DFT results

MACE-MPA-0+D3(BJ) (machine-learned potential) run on trigonal lanthanum yttrium gallium oxide (La3Y2GaO9) in P3m1 finished: volume = 14 Å3/atom
r²SCAN run on monoclinic Ge7Se6Te in C2/m finished: formation energy = -0.1 eV/atom
r2SCAN+D3(BJ) run on orthorhombic niobium selenide (Nb2Se5) in Pmmn finished: me* = 0.50 m_e
HISS run on TaV7 in I4/mmm finished: volume = 14 Å3/atom
PBEsol+D3(BJ) run on orthorhombic Ga2InNAs2 in Imm2 finished: average DOS within approximately ±0.2 eV of the Fermi level = 0.079 states/eV per atom
LAK run on Pd2Si in P-62m, +1.5% uniaxial strain along [11-20] finished: average DOS within approximately ±0.2 eV of the Fermi level = 0.199 states/eV per atom
GGA-PBEsol run on 4H-Ge, +1.5% shear strain between [11-20] and [1-100] (remark: doubtful: the k-mesh, or the interpolation on it, may be too coarse) finished: 589 nm reflectivity = 49.33 %, refractive index n (λ = 589 nm) = 4.898; vs experiment: unstrained Ge (diamond, Fd-3m): refractive index 4 (300 K)
optB86b-vdW run on tetragonal NiCa2O3Br in P4/nmm finished: average DOS within approximately ±0.4 eV of the Fermi level = 0.274 states/eV per atom, near-EF spin polarization = 34.56 %, highest spin magnetic moment among all atomic sites = 0.631 μB